DFT results

Within HSE06, Ni<sub>5</sub>V(100) surface (Cmmm) (film thickness 7.0 Å) is found to have a theoretical energy band gap of 0.00 eV.

Within r²SCAN, Cu<sub>3</sub>O<sub>5</sub>Sr<sub>2</sub>(100) surface (Cmmm) (film thickness 3.9 Å) is found to have a DOS within ~0.2 eV of E<sub>F</sub> of 0.451 states/eV per atom.

Within PBEsol, a neutral Co-on-As antisite (site 1 of 3) in Ca2CoNi3As4 (P-4m2) (30-atom cell, from the pure elements) is found to have a ΔE<sub>f</sub> of 1.40 eV.

Within r²SCAN, Al<sub>Ge</sub> in CoFe<sub>2</sub>Ge (F-43m) (site fraction 1/8) is found to have a DOS within ~0.4 eV of E<sub>F</sub> of 0.647 states/eV per atom, a spin polarisation of the electronic states near the Fermi level of -37.38 %, a net μ<sub>spin</sub> per cell of 47.03 μB and a largest local spin magnetic moment μ<sub>spin</sub> of 2.863 μB.